Calculated properties

| formula | system | method | remark | segregation energy E_seg referenced to the lowest-energy site in bulk NiSi (negative = favorable) [eV] |
|---|---|---|---|---|
| interstitial O at the 104° (2 -3 5)/(-1 0 -1) asymmetric grain boundary in MnP-type NiSi | site at rank 111 of 156 in descending stability according to a machine-learned interatomic potential, solute atoms per area 0.79 nm⁻² | r2SCAN meta-GGA | not checked against measurements; may depend on the cell's size | -0.23 |